rock salt magnesium oxide, hydrogen–aluminum defect pair (H_i–Al_Mg), charge +1, spin 1/2, about Cs symmetry, nucleus: Mg with 1 H at 1.84 Å and 6 O at 2.03 to 2.43 Å, 1.84 Å from the atom with the most spin by HSE (remark: this charge is never the stable one; the isotropic part lacks core polarization) => isotropic hyperfine constant a(²⁵Mg) -0.89 MHz, axial component b of the ²⁵Mg hyperfine tensor (A_∥ = A_iso + 2b) -0.97 MHz